Computed values

With DD-PBE0 on HSE06 geometries, we obtain for the Cd–vacancy complex (CdGa–VN) in GaN (gallium nitride) (charge +1, spin 1/2, about Cs symmetry, nucleus: Ga with 4 N at 1.93 to 1.99 Å, 5.16 Å from the atom with the most spin) (remark: this charge is never the stable one) a nuclear quadrupole coupling constant (NQCC) of gallium-69 of 14.1 MHz and a N↑ − N↓ in the atom's Voronoi cell of 0.004 electrons.